DFT results

| crystal | space group | system | functional | remark | highest Γ-point phonon frequency [cm⁻¹] |
|---|---|---|---|---|---|
| Ir$_5$Ta | Cmmm | +1.5% biaxial strain parallel to (001), zero out-of-plane strain | hybrid DFT (HSE06) | without LO-TO splitting | 205 |
| VWMoSi6 | Fmm2 | - | DFT-PBEsol | without LO-TO splitting | 438 |